Computed values

1. O(2×2)/Ru(0001) surface with hcp-site O at 1/4 ML coverage, C atom (in C6H18HfN3; bonded to 3 H and N; one of 6 alike) of the adsorbed product of the step Hf(NMe2)4 → Hf(NMe2)3* + NMe2*, θ = 0.99 nm⁻²: PBEsol ΔSCF on r²SCAN+rVV10 geometries (remark: its lab check passed, but had no case like this; the product may have lower forms) core-level C 1s binding energy (from the Fermi level, calibrated to one measured line) 285.14 eV
2. hydroxylated (-111) surface of monoclinic ZrO2 with 4.5 bridging OH groups per nm², C atom (bonded to O and Mo; one of 6 alike) of intact adsorbed Mo(CO)6, θ = 0.75 nm⁻²: r²SCAN ΔSCF on r²SCAN+rVV10 geometries (remark: its lab check passed, but had no case like this; less sure, as electrons probably drifted into a level that the hole pulls down) core-level C 1s binding energy (from the vacuum level of the adsorbate-free surface, calibrated to one measured line) 292.79 eV
3. clean CoSi2(111) with the surface stacking sequence Si/Co/Si, C atom (in C4F5; bonded to 2 F and C, and to Si of the surface; one of 2 alike) of reacted hexafluorobutadiene (split into C4F5 (on Co and Si) and F (on Si)), θ = 0.91 nm⁻²: r²SCAN ΔSCF on r²SCAN+rVV10 geometries (remark: its lab check passed, but had no case like this; other products may be lower) core-level C 1s binding energy (from the Fermi level, calibrated to one measured line) 287.32 eV
4. am-SiO2 with a surface OH concentration of 4.1 per nm², C atom (in C3H7ClSi; bonded to 2 H, C and Si) of the adsorbed product of the step O-H* + O-Si(nPr)Cl2* → (O)2Si(nPr)Cl* + HCl (earlier: Si(nPr)Cl3 binds at O-H and loses Cl as HCl), θ = 0.69 nm⁻²: PBEsol ΔSCF on r²SCAN+rVV10 geometries (remark: its lab check passed, but had no case like this; one small patch, and a learned potential made the glass; the surface is metastable, as it has a lower form; the product may have lower forms) core-level C 1s binding energy (from the vacuum level of the adsorbate-free surface, calibrated to one measured line) 290.27 eV
5. (2×2)-O_fcc/Ir(111) at θ_O = 0.25, C atom (bonded to 3 H and C) of intact adsorbed BuSH, θ = 0.98 nm⁻²: r²SCAN ΔSCF on r²SCAN+rVV10 geometries (remark: its lab check passed, but had no case like this) core-level C 1s binding energy (from the Fermi level, calibrated to one measured line) 284.10 eV
6. hydroxylated α-Al2O3(0001), with 15.3 bridging OH per nm², C atom (in C8H10O2Ru; bonded to 2 H, C and Ru; one of 2 alike) of the adsorbed product of the step Ru(dmbd)(CO)3 → Ru(dmbd)(CO)2* + CO (dmbd = 2,3-dimethylbutadiene), coverage 0.73 per nm²: PBEsol ΔSCF on r²SCAN+rVV10 geometries (remark: its lab check passed, but had no case like this; the product may have lower forms) core-level C 1s binding energy (from the vacuum level of the adsorbate-free surface, calibrated to one measured line) 288.54 eV
7. bare W(110), C atom (in C6H5S; bonded to H and 2 C, and to W of the surface; C-C 1.44 to 1.47 Å, C-surface W 2.20 Å; one of 2 alike) of reacted PhSH (split into C6H5S (on W) and H (on W)), coverage 0.88 per nm²: RPBE ΔSCF on r²SCAN+rVV10 geometries (remark: its lab check passed, but had no case like this; other products may be lower) core-level C 1s binding energy (from the Fermi level, calibrated to one measured line) 283.97 eV
8. gaseous (cyclopentadienyl)trimethoxotitanium (TiCp(OMe)3), C atom (bonded to 3 H and O; one of 3 alike), isolated molecule: PBEsol ΔSCF on r²SCAN+rVV10 geometries core-level C 1s binding energy (from the vacuum level, calibrated to one measured line) 291.74 eV, core-level C 1s binding-energy shift (relative to C bonded to 4 H in gaseous CH4) 0.90 eV